YAG (Y3Al5O12) [Ia-3d], Li on Y's site
functional: HSE06 hybrid DFT
closest lithium–oxygen distance, charge state -1: 1.99 Å
displacement of Li from the lattice site in charge state -1: 0.68 Å
closest lithium–oxygen distance, charge state -2: 2.32 Å
displacement of Li from the lattice site in charge state -2: 0.03 Å